Q: What does hybrid DFT (HSE06) give for the complex formed by Li at the Zn position and F in an interstitial position in IGZO in P2/m (Ga and Zn ordered in rows, charge -1, spin 1/2, about C1 symmetry, nucleus: O with 2 Ga at 1.82 to 2.14 Å and 1 Zn at 2.12 Å, with the most spin)?
A: The ¹⁷O A_iso is -41.9 MHz, the uniaxial hyperfine constant b of the oxygen-17 nucleus (A∥ = a + 2b) is -112 MHz, the ¹⁷O quadrupole coupling constant is -10.9 MHz, the EFG asymmetry parameter η is 0.41, the N↑ − N↓ in the atom's Voronoi cell is 0.702 electrons and the s-projected spin magnetization within the atom's PAW sphere is 0.010 electrons.